Computed values

Tl4CdNb2O8 (P-1) was studied in HSE06, where its V/N equals 22.0 Å³/atom.